r2SCAN+SOC gives Rh$_{4}$Fe$_{3}$Sc (P4/mmm) a MAE density of -0.13 MJ/m³ and a magnetic anisotropy energy (MAE) of -0.031 meV per magnetic atom.